Computed values

Task: estimate the r2SCAN+rVV10 result for single Cs atom on freestanding 1H-WS2 monolayer with two adjacent S vacancies in the top S layer (remark: not checked against measurements).
Answer: Eb(top→bottom) through the sheet, referenced to the landing site 13.41 eV and crossing barrier from the lower face to the upper face, with the landed adatom as initial state 13.06 eV

Q: What does r²SCAN give for a single interstitial Sr atom in a-Ta2O5 (charge +2, mean over cells) (remark: a learned potential made the glass)?
A: The atoms-in-molecules charge of Sr in the pre-migration state is 1.69 e, the N↑ − N↓ in the initial state of migration is 0.0 μB, the Sr nearest-neighbor distance before migration is 2.45 angstrom and the elastic strain energy of the glass network at the start of migration is 1.27 eV.

Task: estimate the PBEsol ΔSCF on r2SCAN+rVV10 geometries result for a surface O atom (bonded to 2 In, and to Hf of the adsorbate; 0.4 Å below the adsorbate-free surface's top heavy atom) beside reacted Hf(NMe2)4 (turned into C8H25HfN4 (with H from the slab, on In and O)) on hydroxylated bixbyite In2O3(111) surface with 3.4 bridging OH groups per nm² (coverage 0.56 per nm²) (remark: its lab check passed, but had no case like this; other products may be lower).
Answer: O 1s core ionization energy (relative to the vacuum level of the surface with no adsorbate, calibrated using one experimental peak) 533.98 eV and O 1s BE shift from the substrate signal -0.07 eV

Task: estimate the r2SCAN ΔSCF on r2SCAN+rVV10 geometries result for a Si atom (bonded to 3 H and Si; 2.5 Å above the adsorbate-free surface's top heavy atom) of intact adsorbed Si2H6 on clean β-Si3N4(0001) surface (coverage 0.67 per nm²) (remark: not checked against measurements; the surface is metastable, as it has a lower form; at best metastable, as a reacted form is lower).
Answer: Si 2p3/2 binding energy shift relative to Si bonded to 3 H and Si in gas-phase Si2H6 -0.53 eV, initial-state Si 2p3/2 CLS vs. Si with 3 H and one Si as nearest neighbors in Si2H6 vapor 0.74 eV and Si 2p3/2 final-state shift vs. Si with 3 H and one Si as nearest neighbors in Si2H6 vapor -1.27 eV

Task: estimate the r2SCAN+rVV10 result for a loss peak (mostly the symmetric N-H stretch of NH2 bonded to Si) in the infrared difference spectrum (after less before, reacting groups only, field normal to the surface, 20 cm-1 line width) of the step N-H* + MoO2Cl2 → N-MoO2Cl* + HCl on 2×1-reconstructed (100) face of silicon with each row consisting of identically oriented NH2–Si–Si–H dimers (1.2 nm² cell) (remark: not checked against measurements; the product may have lower forms).
Answer: infrared (IR) absorption intensity lost per simulation cell, as for one line of the same height 14 km/mol

Q: What does rev-vdW-DF2 give for the reaction Ta(NH2)(Cp)* + H* → Ta(NH2)* + CpH* on N-terminated ε-TaN(10-11) (remark: this method puts whole depositions too far uphill)?
A: The energy of reaction with all species adsorbed separately is 1.35 eV.

Task: estimate the HSE result for a regular Si-O bond near the interface of HfO2/nitrided SiO2 on Si(001) (1.4 Å into the amorphous SiO2 from interface 2, the first interface of SiO2 with HfO2, total charge 0, reaction: Si-O + H2 → Si-H + H-O) (remark: one path at one site in one model; an end point may not be fully relaxed; not checked against measurements).
Answer: reverse reaction barrier 0.58 eV

Q: What does GGA-PBEsol give for a lone Re ad-atom on Cu(100) (remark: the same calculation in r2SCAN+rVV10 missed its lab check on metal adatoms; functionals disagree on its spin)?
A: The adsorption energy relative to the free atom (negative = bound) is -3.953 eV.

Task: estimate the r²SCAN result for Vac_Hf–P_Si in HfSiO4 [I41/amd, #141] (charge -3) (remark: such values missed their lab check, which had only other elements).
Answer: ΔEB(Hf 4f) relative to the perfect crystal (initial state, mean of 2 atoms 4.3 Å from the defect centre) -1.31 eV and initial-state Hf 4f BE shift vs. pristine bulk (one atom, 4.5 Å from defect center) -0.48 eV

Q: What does r2SCAN-D4/SMD//B3LYP-D4 give for the aqueous cleavage of the Nb-N bond of NbO(OH)2-NHNbO(OH)2 (a cluster model of the oxidised surface of a nitride of Nb) by F⁻ (3 further explicit waters, etchant at 1 mol/L, a path on which the metal first binds the new group) (remark: this method missed its lab check; the metal has fewer neighbors than in many solids, so may react far more easily than its film; the metal may hold too few waters; ωB97M-V's barriers on metals are below measured ones; forms with a further bridge, which can be much lower, were left out)?
A: The effective activation Gibbs energy at 25 °C (maximum rise above the lowest preceding minimum, reactants included) is 26.5 kJ/mol and the log10 of the pseudo-first-order Eyring rate constant per bond in s⁻¹ at 25 °C and 1 mol/L etchant is 8.2.

Task: estimate the RPBE on r2SCAN geometries result for Pd on Cu's site in amorphous Cu50Ta50 (mean over sites) (remark: not checked against measurements; a learned potential made the glass; only 2 sites gave a value; sites were chosen for an easy hop of the host's atom).
Answer: impurity–vacancy binding energy with a neighboring V_Cu (positive values mean attraction) 0.04 eV and migration barrier into a neighboring Cu vacancy 0.54 eV

Q: What does r2SCAN+rVV10 give for Nb(110) with adsorbed CO and no other surface species or termination layer (coverage 0.81 per nm², intact)?
A: The net atoms-in-molecules (Bader) charge on the adsorbate is -1.57 e and the Δφ upon adsorption is 0.01 eV.

Q: What does LAK on r2SCAN geometries give for a Zn atom (bonded to 4 O; 3.81 Å from the defect) at an O vacancy with one H 2.1 Å away (charge -1; as H on metal; the missing O was bonded to 1 Ga and 3 Zn; the metals nearest to the vacant site are Ga at 1.7 Å, Zn at 1.8 Å, Zn at 2.0 Å, Zn at 2.6 Å and Zn at 2.7 Å) in a-InGaZnO4 (cooling rate 270 K/ps) (remark: such values missed their lab check; a learned potential made the glass; it may ionize in a larger cell; metals trap two of the electrons, and in HSE06 such forms are almost never as stable as charge +1; includes a lasting rearrangement of the glass)?
A: The ⁶⁷Zn NMR quadrupolar coupling parameter C_Q is 31.3 MHz.

Q: What does r2SCAN+rVV10//rev-vdW-DF2 give for CC(O)O adsorbed on Ru(10-15) with an O precoverage of 14.8 nm⁻² (1.35 nm² cell) (remark: the same calculation in rev-vdW-DF2 missed its lab check on clean surfaces; the layer rearranges into a higher form than its reference, and a lower one may exist; the search may have missed a lower arrangement of the layer)?
A: The formation energy w.r.t. CH4(g) + H2O(g) + H2(g) is 5.83 eV and the adsorption energy difference from the bare surface (positive if weaker) is 3.90 eV.

Q: What does HSE06 on r2SCAN geometries give for a Zn atom (bonded to 3 O and 1 H; to 4 O without the defect; 1.92 Å from the defect) at an O vacancy holding two H (charge 0; as two H on metals; the missing O was bonded to 4 Zn; nearest metals Zn at 1.9 Å, Zn at 1.9 Å, Zn at 1.9 Å, Zn at 2.2 Å and Ga at 3.5 Å) in amorphous phase of In-Ga-Zn-O with 5:1:6 cation stoichiometry (remark: such values missed their lab check; a learned potential made the glass)?
A: The ⁶⁷Zn NMR quadrupolar coupling parameter C_Q is 28.1 MHz.

Q: What does harmonic transition-state theory on optB88-vdW//rev-vdW-DF2 give for H2O(ads) → OH(ads) + H(ads) on Ti5Si3(0001) with mixed Si/Ti termination (remark: the same calculation in rev-vdW-DF2 missed its lab check on barriers; the program warned about an electronic state)?
A: The 200 °C forward rate constant, log10(k/s⁻¹) is 10.7, the 300 °C forward rate constant, log10(k/s⁻¹) is 11.0, the 400 °C forward rate constant, log10(k/s⁻¹) is 11.2, the log10 of the reverse rate constant in s⁻¹ at 300 °C, per site at unit coverages is -13.4 and the log10 of the fraction of gas-phase collisions with the surface that lead to reaction at 300 °C is 0.0.

Task: estimate the PBEsol on rescaled r2SCAN geometries result for interstitial H in Ti3SiC2 [P63/mmc] (another low site, H next to 3 Ti and 3 Si and 1 C, 2.03 Å from the nearest ideal Si site) (remark: not checked against measurements).
Answer: relative energy E_rel with respect to the site most favoured by r2SCAN (H with 2 Ti and 3 Si neighbours, no zero-point correction) 0.01 eV

Q: What does HSE give for the Ge_La defect in A-La2O3 (charge 0, spin 1/2, about C3v symmetry, nucleus: La with 7 O at 2.34 to 2.78 Å, 6.65 Å from the atom with the most spin) (remark: this charge is never the stable one; the isotropic part lacks core polarization)?
A: The ¹³⁹La isotropic hyperfine coupling constant is 5.65 MHz and the lanthanum-139 axial hyperfine parameter b (with A∥ = a + 2b) is 0.13 MHz.

Task: estimate the PBEsol ΔSCF on r2SCAN+rVV10 geometries result for a Cl atom (bonded to Ge of the surface) of reacted ClF3 (split into Cl (on Ge) and 3 × F (on Si)) on bare Si0.5Ge0.5(100), with buckled dimers (p(2×2)) (coverage 0.82 per nm²) (remark: one random arrangement of the alloy; other products may be lower).
Answer: Cl 2p3/2 core ionization energy (relative to the vacuum level of the surface with no adsorbate, calibrated using one experimental peak) 203.21 eV

Q: What does r²SCAN give for substitutional Ga on an Hf site near the amorphous HfO2/amorphous In3GaZn2O8 interface (1.9 Å into the amorphous HfO2 from interface 1, at a site bonded to 8 O, Fermi level at the VBM of amorphous In3GaZn2O8, against α-Ga and hcp Hf) (remark: one site in one model; not checked against measurements)?
A: The E^f (q = 0) is 7.23 eV and the E^f (q = -1) is 7.36 eV.

Q: What does rev-vdW-DF2 give for the decomposition of adsorbed IrO(hfac) to adsorbed IrO and adsorbed hfac on Ir(100) (hfac: hexafluoroacetylacetonate) (remark: this method puts whole depositions too far uphill)?
A: The energy of reaction with all species adsorbed separately is -1.10 eV.

Q: What does r²SCAN give for an O atom (bonded to 1 Ga and 3 Zn at 1.93 to 2.07 Å) in amorphous In-Ga-Zn oxide (In:Ga:Zn = 1:1:4) (defect-free, quenched sample 6) (remark: such values missed their lab check; a learned potential made the glass)?
A: The ¹⁷O C_Q is 1.67 MHz and the EFG tensor asymmetry is 0.58.

Q: What does PBEsol on r2SCAN geometries give for the Ag_Hf defect in HfC [Fm-3m, #225] (remark: not checked against measurements)?
A: The heat of solution of silver (references: bulk Ag and bulk Hf) is 7.51 eV.

Q: What does r2SCAN ΔSCF on HSE06 geometries give for a C atom (bonded to 1 C at 1.65 Å and 3 Si at 1.91 to 1.95 Å; bonded to the added C; 5.5 Å into the 4H-SiC from the interface) at C on Si's site (charge 0; 6.8 Å into the 4H-SiC from the interface) in a stack of nitrided SiO2 on 4H-SiC(11-20) (remark: atoms' shifts narrowly missed their lab check; one small model of the interface)?
A: The ΔEB(C 1s) relative to the same atom in the defect-free system is 0.65 eV.